Simulation summary

Q: What does r2SCAN ΔSCF on r2SCAN+rVV10 geometries give for a C atom (in C14H16Ru; bonded to 3 C and Ru; one of 2 alike) of reacted Ru(EtCp)2 (split into C14H16Ru (on Ru) and 2 × H (on Ru)) on clean Ru(0001) (θ = 0.99 nm⁻²) (remark: not checked against measurements; other products may be lower; the hole is probably overscreened in this small cell)?
A: The core-level C 1s binding-energy shift (relative to C bonded to 3 C and Ru in gaseous Ru(EtCp)2, after adding the adsorbate-free surface's work function) is 0.15 eV and the final-state (screening) part of the C 1s shift (relative to C bonded to 3 C and Ru in gaseous Ru(EtCp)2, after adding the adsorbate-free surface's work function) is -1.81 eV.

Task: estimate the r2SCAN ΔSCF on r2SCAN+rVV10 geometries result for a C atom (bonded to H and 2 C; one of 5 alike) of intact adsorbed PhSH on amorphous HfO2 with 6.7 OH per nm² (coverage 0.84 per nm²) (remark: not checked against measurements; one small patch, and a learned potential made the glass).
Answer: core-level C 1s binding-energy shift (relative to C bonded to H and 2 C in gaseous PhSH, 1.39 and 1.40 Å from its heavy neighbours) -0.66 eV, initial-state part of the C 1s shift (relative to C bonded to H and 2 C in gaseous PhSH, 1.39 and 1.40 Å from its heavy neighbours) 0.47 eV and final-state (screening) part of the C 1s shift (relative to C bonded to H and 2 C in gaseous PhSH, 1.39 and 1.40 Å from its heavy neighbours) -1.13 eV

Task: estimate the r2SCAN ΔSCF on r2SCAN+rVV10 geometries result for a C atom (in C2HF3O2; bonded to 2 O and C, and to C of the surface) of reacted CF3COOH (turned into C3H4F3O2 (with CH3 from the slab, on Si)) on silylated SiO2 (α-cristobalite, (101) face) with 2.4 –OSi(CH₃)₃ and 2.4 residual OH per nm² (θ = 0.61 nm⁻²) (remark: not checked against measurements; one of several forms of this termination; other products may be lower).
Answer: C 1s BE shift (reference: C attached to C and 2 O in CF3COOH vapor) -2.78 eV, C 1s chemical shift in the initial-state approximation, referenced to carbon bonded to 2 O and one C in the free CF3COOH molecule -1.25 eV and core-hole screening contribution to the C 1s binding energy shift with respect to C bound to 2 O and another C in gaseous CF3COOH -1.53 eV

Q: What does r2SCAN ΔSCF on r2SCAN+rVV10 geometries give for a C atom (in C12H11Mo; bonded to H, 2 C and Mo, and to Mo of the surface; C-C 1.43 to 1.45 Å, C-Mo 2.22 Å, C-surface Mo 2.35 Å) of reacted Mo(C6H6)2 (split into C12H11Mo (on Mo) and H (on Mo)) on clean Mo(110) (θ = 0.89 nm⁻²) (remark: not checked against measurements; other products may be lower)?
A: The core-level C 1s binding-energy shift (relative to C bonded to H, 2 C and Mo in gaseous Mo(C6H6)2, after adding the adsorbate-free surface's work function) is -0.63 eV, the initial-state part of the C 1s shift (relative to C bonded to H, 2 C and Mo in gaseous Mo(C6H6)2, after adding the adsorbate-free surface's work function) is 1.96 eV and the final-state (screening) part of the C 1s shift (relative to C bonded to H, 2 C and Mo in gaseous Mo(C6H6)2, after adding the adsorbate-free surface's work function) is -2.59 eV.

Task: estimate the PBEsol ΔSCF on r2SCAN+rVV10 geometries result for a C atom (in C3H9Si; bonded to 3 H and Si; one of 3 alike) of the adsorbed product of the step SiMe3(NMe2) → SiMe3* + NMe2* on bare Si(100) p(2×2) surface with tilted dimers (θ = 0.85 nm⁻²) (remark: not checked against measurements; the product may have lower forms).
Answer: XPS chemical shift of C 1s with respect to C bonded to 3 H and one Si in gaseous (dimethylamino)trimethylsilane -0.54 eV

Q: What does HSE06 ΔSCF on r2SCAN+rVV10 geometries give for a C atom (bonded to 3 H and S) of intact adsorbed MeSH on a-Al2O3 functionalized with OH at 7.2 groups/nm² (θ = 0.90 nm⁻²) (remark: not checked against measurements; one small patch, and a learned potential made the glass; the surface is metastable, as it has a lower form)?
A: The core-level C 1s binding-energy shift (relative to C bonded to 3 H and S in gaseous MeSH) is -0.47 eV.